DFT results

Crystal	Space group	Functional	Ti 3d PDOS at E_F (states/eV/Ti atom)	Ru 4d PDOS at E_F (states/eV/Ru atom)	Ir 5d PDOS at E_F (states/eV/Ir atom)
Ti6Ru5Ir	Immm, No. 71	r2SCAN	0.31	0.11	0.12